Simulation summary

* hydroxylated monoclinic HfO2(-111), with 2.3 terminal OH, 2.3 bridging OH and 2.3 H2O per nm², Hf atom (in C6H19HfN3; bonded to 3 N, and to 3 O of the surface) of reacted Hf(NMe2)4 (split into C6H19HfN3 (with H from the slab, on Hf and O) and C2H7N (with H from the slab, with no bond to the surface)), coverage 0.76 per nm²: PBEsol ΔSCF on r2SCAN+rVV10 geometries (remark: its lab check passed, but had no case like this; other products may be lower; less sure for a transition metal in a compound) core-level Hf 4f7/2 binding-energy shift (relative to the substrate's own line) -0.08 eV